crystal, symmetry, case, theory, remark, transition level above the valence band top at a hydrostatic volume change of -1.5% (-1/-3) [eV], transition level above the valence band top at a hydrostatic volume change of +1.5% (-1/-3) [eV], transition level above the valence band top at -2% biaxial strain in the (001) plane (-1/-3) [eV], transition level above the valence band top at +2% biaxial strain in the (001) plane (-1/-3) [eV], transition level above the valence band top at -1% strain under uniaxial stress along [100] (-1/-3) [eV], transition level above the valence band top at +1% strain under uniaxial stress along [100] (-1/-3) [eV]
hafnium oxide HfO2, No. 29, "V(Hf)–F(O) complex, in its lowest form at each charge", HSE06, its two charges lie on unlike sites or axes; not checked against measurements, 1.765, 1.711, 1.800, 1.660, 1.760, 1.716